First-principles data

DFT (r2SCAN) gives an O atom (bonded to 2 In and 1 Ga; 2.90 Å from the defect) at interstitial H (charge -1; as H on metal; nearest metals In at 1.9 Å, Zn at 1.9 Å, Zn at 2.5 Å, In at 3.2 Å and In at 3.3 Å) in a-InGaZnO₄ (cooling rate 3 K/ps) (remark: such values missed their lab check; a learned potential made the glass; usually not the lowest form at this charge; includes a lasting rearrangement of the glass) a ¹⁷O quadrupolar coupling constant C_Q of 3.89 MHz and a quadrupolar asymmetry of 0.23.